Simulation summary

[DFT-PBEsol] N at the Σ7 (321)[-111] symmetric tilt grain boundary in fcc Ir, 1.21 solute atoms per nm² (remark: the same calculation in r2SCAN missed its lab check): minimum segregation energy over all sites, relative to the most stable bulk Ir site (negative if bound) = -1.25 eV